Simulation summary

Li2In3Ge3 [Imm2] by r²SCAN => majority-minus-minority spin polarisation of the current 0.00 %, lowest Drude plasma frequency in any crystal direction 3.90 eV, maximum plasma frequency over all directions 4.08 eV, ρ × λ 23.6 10⁻¹⁶ Ω m², minimum ρλ over the transport axes 22.3 10⁻¹⁶ Ω m², resistivity–mean free path product along the least favorable axis 25.7 10⁻¹⁶ Ω m²
Ba2HgSbO6 [Fm-3m] by r²SCAN+rVV10 => majority-minus-minority spin polarisation of the current 0.00 %, root-mean-square Fermi speed ⟨v_F²⟩^(1/2) 4.20 10⁵ m/s, lowest Drude plasma frequency in any crystal direction 2.87 eV, ρ × λ 25.4 10⁻¹⁶ Ω m², minimum ρλ over the transport axes 25.4 10⁻¹⁶ Ω m², resistivity–mean free path product along the least favorable axis 25.4 10⁻¹⁶ Ω m²